Calculated properties

crystal	case	method	remark	result
gallium arsenide GaAs	Se_As–Cu_Ga pair, lowest-energy configuration for each charge state	DFT (r2SCAN)	-	acceptor level (0/−) above Ev 0.18 eV; pressure dependence of the (0/-1) level above EV, d(ET − EV)/dP -2 meV/GPa; d(EC − ET)/dp, 0/-1 level 113 meV/GPa
Pt(111) (clean surface)	ordered monolayer of the phosphonic acid C18H39O3P (R-PO(OH)2 → RPO3* + H2, R = octadecyl), Γ = 5 molecules nm⁻², 1/cell	rev-vdW-DF2	this kind of calculation missed its lab check; such tilts were far too large	chain tilt θt away from the perpendicular to the surface 32 °
Pd(111) surface, no adsorbates or surface termination groups	reaction Ti(NMe2)4 → Ti(NMe2)3* + NMe2* (dissociative adsorption), 1.05 nm² supercell	r2SCAN+rVV10	crowded by its periodic images; r2SCAN+rVV10's magnetism here may be an artefact; the saddle may be that of another motion	Bader net atomic charge on the reacting Pd atom, transition state 0.19 e; Bader net atomic charge on the reacting Ti atom, transition state 1.93 e; Bader net atomic charge on the reacting N atom, transition state -0.95 e
gaseous SnF4(OH2)	name: aquatetrafluorotin	CCSD(T)//ωB97X-D3(BJ)	not checked against measurements; DFT may falsely share the charge between the ion's pieces	AIE (cation is a loosely bound fragment complex) 12.07 eV